compound	space group	measured	functional	E_form [eV per atom]
La1 Ni1	No. 63	formation enthalpy = -49.6 kJ/mol (CrB type)	DFT-PBE	-0.32
Gd1 Rb1 S4	No. 125	-	DFT-r2SCAN	-1.41
Au1 B1 P2	No. 138	-	DFT-r2SCAN	-0.31
Au3 Cs1 S2	No. 5	-	HSEsol	-0.48
Sb1 Tc2 U1	No. 225	-	DFT-PBE	-0.04
Pd1 Si1 Y1	No. 59	-	DFT-r2SCAN	-1.05
Li2 Mg1 Pb5	No. 12	-	DFT-r2SCAN	-0.13
B1 Ca2 N5	No. 123	-	DFT-r2SCAN	-0.75
Ag3 F13 K3	No. 1	-	r2SCAN+rVV10	-1.83
B1 Gd1 Ir1 Ni3	No. 65	-	DFT-r2SCAN	-0.52
Hg1 Lu2 Se4	No. 227	-	r2SCAN+rVV10	-1.55
MnPa2O6	P42/mnm	-	r2SCAN+U	-3.50